Task: estimate the r²SCAN+rVV10 result for the reaction N-H* + HfCl4 → N-HfCl3* + HCl on α-cristobalite SiO2(101) with 4.9 NH2 per nm² (1.63 nm² cell) (remark: the slab has a lower form; the surface is metastable, as it has a lower form).
Answer: dTS(Hf–N) of the bond formed in the reaction 2.20 angstrom, N–H separation at the saddle point for the bond that breaks 1.41 angstrom, Hf–Cl separation at the saddle point for the bond that breaks 3.99 angstrom, lower bound for the imaginary normal-mode frequency of the first-order saddle point 396 1/cm and zero-point correction to the TS energy referenced to the separated reactants -0.05 eV